First-principles data

DFT (PBEsol) run on NaAg2Al3O6 (C2/m) (remark: doubtful: the cell and its end members may not have kept one structure) finished: energy relative to the composition-weighted average of NaAlO2 and AgAlO2 in their R-3m forms = 31.19 meV atom⁻¹